{"compound": "HfTaS3Se", "space_group": "P3m1", "system": "Nb substituting for Hf, 1 in 4", "method": "PET-OMAD-S (machine-learned potential)", "remark": "doubtful: it includes the strain energy of another functional's geometry", "ΔE_sub [eV]": 1.69}
{"compound": "PbSiC2", "space_group": "P3m1", "system": "point defect N_C (next to 1 Si), 25% N substitution", "method": "DFT-PBEsol", "remark": "doubtful", "total spin moment per cell [μB]": 0.187, "maximum local spin moment [μB]": 0.049}
{"compound": "GaTaC2(11-20) slab", "space_group": "R3m", "system": "8.6 Å thick layer", "method": "PBE0@PBE", "calculated energy band gap [eV]": 1.98}
{"compound": "ordered Sn0.5Ge0.5Se", "system": "2D slab", "method": "revTPSS", "CBM depth below vacuum [eV]": 3.27}
{"compound": "ZnTe", "system": "slab cut parallel to the (10-10) plane, thickness ≈ 11 Å", "method": "HSE06@PBE", "calculated E_g^dir [eV]": 2.371}
{"compound": "ordered Hf0.5Zr0.5S2", "space_group": "C2/m", "system": "2D slab, 1-layer slab", "method": "r²SCAN+D3(BJ)", "cleavage energy [J/m²]": 0.33}
{"compound": "CdSb", "space_group": "Pbca", "system": "(001) surface, 8.7 Å film", "method": "PET-OMat-S (machine-learned potential)", "surface energy [J/m²]": 0.23}
{"compound": "Ni4TiSiO8", "space_group": "F-43m", "method": "DFT-PBEsol", "calculated widest gap in the density of states around E_F [eV]": 0.773, "calculated gap between the highest occupied and lowest unoccupied levels [eV]": 0.773}
{"compound": "SnPtS4", "space_group": "P-3m1", "method": "rVV10", "unit-cell parameter a [Å]": 3.679, "c lattice constant [Å]": 10.91}
{"compound": "SnBiSbS4", "space_group": "R3m", "system": "2D slab, layer count 2", "method": "rev-vdW-DF2", "cleavage energy [J/m²]": 0.32}
{"compound": "AlGa2PAs2", "space_group": "P1", "method": "GFN1-xTB (tight binding)", "volume per atom [A^3/atom]": 22.8}
{"compound": "FePdNi(0 1 0) slab", "space_group": "Imm2", "system": "5.3 Å thick layer", "method": "DFT-PBEsol", "calculated energy band gap [eV]": 0.00}
{"compound": "NaLiSe(1 1 0) slab", "space_group": "F-43m", "system": "9.2 Å thick layer", "method": "DFT (LDA)", "remark": "doubtful: the cells may differ in a second way, such as a distortion that only some of them made, so their differences needn't come from the stated change", "CBM depth below vacuum [eV]": 2.06}
{"compound": "hexagonal Na3Bi", "space_group": "P63/mmc", "system": "neutral Na interstitial, 24-atom cell", "method": "DFT-PBEsol", "largest host-atom relaxation distance [Å]": 2.985}
{"compound": "Ga2S3(11-20) slab", "space_group": "R-3", "system": "12.4 Å thick layer", "method": "DFT-PBEsol", "remark": "doubtful: it includes the strain energy of another functional's geometry", "surface energy [J/m²]": 0.16}
{"compound": "SrZrO3(1 0 0) slab", "space_group": "Pnma", "system": "5.8 Å thick layer", "method": "optB88-vdW", "CBM depth below vacuum [eV]": 1.40}
{"compound": "LaCuOS(1 0 0) slab", "space_group": "P4/nmm", "system": "3.9 Å thick layer", "method": "DFT-r2SCAN", "CBM depth below vacuum [eV]": 2.69}
{"compound": "Cd2SeSO8", "space_group": "Pm", "system": "point defect Vac_O^{×} (site 2 of 6), 24 atoms per supercell, pure elements as reference", "method": "WC", "remark": "doubtful: it includes the strain energy of another functional's geometry", "formation energy [eV]": 0.40}
{"compound": "NaLiAl2Se4(1 1 0) slab", "space_group": "C2221", "system": "13.2 Å thick layer", "method": "PBEsol+D3", "CBM depth below vacuum [eV]": 2.83}
{"compound": "MoS2", "system": "point defect Vac_Mo^{×} in a sheet, simulation box of 36 atoms", "method": "GFN1-xTB (tight binding)", "calculated gap between the highest occupied and lowest unoccupied levels [eV]": 0.410}
{"compound": "WC-type NbN(11-20) slab", "space_group": "P-6m2", "system": "5.9 Å thick layer", "method": "PET-OMat-S (machine-learned potential)", "surface energy [J/m²]": 2.66}
{"compound": "SnPtSe4", "space_group": "C2/m", "system": "2D slab, 1-layer slab", "method": "optB88-vdW", "CBM depth below vacuum [eV]": 4.92}
{"compound": "Sn2CGe", "space_group": "R3m", "method": "DFT (LDA)", "heat of formation [eV atom⁻¹]": 0.72}
{"compound": "Hf2ZrSe3Te3", "system": "point defect As_Te (site 1 of 3) in a sheet, 16.7% As substitution", "method": "DFT-PBEsol", "DOS within ~0.4 eV of E_F [states/eV per atom]": 0.212}
{"compound": "TaSiC2", "space_group": "P3m1", "system": "point defect Bi_Si (site 3 of 3), substituted fraction x = 1/9", "method": "PET-MAD-S 1.6 (machine-learned potential)", "ΔE_sub [eV]": 4.29}
{"compound": "TiNbSi4", "space_group": "F222", "system": "point defect W_Nb, substituted fraction x = 1/6", "method": "DFT (LDA)", "remark": "doubtful: it includes the strain energy of another functional's geometry", "ΔE_sub [eV]": 0.76}
{"compound": "alpha-CdSO4(1 0 0) slab", "system": "9.9 Å thick layer", "method": "PW91", "CBM depth below vacuum [eV]": 4.93}
{"compound": "H4MgCdO4", "space_group": "C2/m", "system": "2D slab, layer count 2", "method": "r²SCAN+D3(BJ)", "CBM depth below vacuum [eV]": 1.17}
{"compound": "MoVS3Te", "space_group": "Pm", "system": "2D slab, layer count 2", "method": "PBE+D3(BJ)", "nearest-neighbor distance averaged over all atoms [Å]": 2.409, "thickness t measured between outermost atomic centres [Å]": 9.729, "average spacing between neighboring layers [Å]": 6.261}
{"compound": "Ca4Te3Se", "space_group": "Pm-3m", "system": "neutral Te-on-Ca antisite (next to 6 Te), 32-atom cell", "method": "revPBE", "remark": "doubtful: the moment doesn't fit the electron count, so bands are partly filled on this k-mesh", "total spin moment per cell [μB]": 1.373, "maximum local spin moment [μB]": 0.649}
{"compound": "B1 BaSe(0 0 1) slab", "system": "16.7 Å thick layer", "method": "DFT-PBE", "calculated E_g^dir [eV]": 1.907, "experiment": "bulk BaSe (NaCl type, Fm-3m): smallest direct gap 3.66 eV (single crystal, 2 K, direct gap at X point)"}
{"compound": "HfZrGeSiO8", "space_group": "I-4", "method": "DFT-PBE", "volume per atom [A^3/atom]": 10.4}